Calculated properties

Within r²SCAN, Ba2GaGe in Amm2 is found to have an elastic constant (C11) of 62.6 GPa, an elastic constant (C12) of 15.5 GPa, an elastic constant (C13) of 13.1 GPa, an elastic constant (C22) of 61.8 GPa, an elastic constant (C23) of 20.1 GPa and an elastic constant (C33) of 40.0 GPa.

the barium plutonium fluoride BaPuF5 in P4/mmm, no. 123 was studied in r2SCAN+U, where its field gradient Vzz (Ba) equals 2.56 ×10²¹ V/m², its field gradient's asymmetry (Ba) equals 0.04, its quadrupole coupling size (Ba) equals 14.6 MHz and its highest NQR line (Ba) equals 7.30 MHz.

the lanthanum manganese carbide LaMn2C2 in I4/mmm, no. 139 was studied in r²SCAN, where its nearest neighbours (Mn–C) equals 1.99 Å and its nearest neighbours (La–C) equals 2.98 Å.

intermetallic HfNbBi in C2/m, no. 12 was studied in r²SCAN, where its mean Bader basin volume (Hf) equals 18.9 Å³, its mean Bader basin volume (Nb) equals 19.8 Å³ and its mean Bader basin volume (Bi) equals 32.0 Å³.